Calculations on orthorhombic hafnium vanadium nickel germanide (HfVNi2Ge2) in Pmm2 (1 + 1 superlattice) with PBEsol (remark: doubtful: two programs disagree under PBEsol) yield an extinction coefficient at 589 nm of 2.836.
With r²SCAN, we obtain for hexagonal chromium carbide (CrC) in P6_3/mmc (remark: doubtful: two programs disagree under PBEsol) an extinction coefficient at 589 nm of 3.156.
Calculations on C15 NbCr2 in Fd-3m with r²SCAN (remark: doubtful: two programs disagree under PBEsol) yield an extinction coefficient at 589 nm of 4.532.
With PBEsol, we obtain for Mn2CoIn in F-43m (remark: not the ground state; doubtful: two programs disagree under PBEsol) an extinction coefficient at 589 nm of 3.324.